Computed values

Task: estimate the DFT (PBEsol) result for Cs2PbSb2 (Ibam).
Answer: volume per atom 47.2 Å3/atom

Q: What does DFT (PBEsol) give for rhombohedral Na<sub>2</sub>TaBiO<sub>6</sub> (R3, no. 146) (+1.6% biaxial strain in the (0001) plane, other dimensions held) (remark: without LO-TO splitting)?
A: The highest Γ-point phonon frequency is 774 cm-1.